Calculated properties

[r²SCAN+SOC] TiPd2 [I4/mmm], Sn substituting for Ti, 1 in 9: density of states N(E) averaged over approximately E_F ± 0.4 eV = 0.584 states/eV per atom
[DFT (LDA)] Au2MgY [P63/mmc, no. 194], substitutional Pb on the Mg site, 1 in every 8 substituted: density of states N(E) averaged over approximately E_F ± 0.4 eV = 0.531 states/eV per atom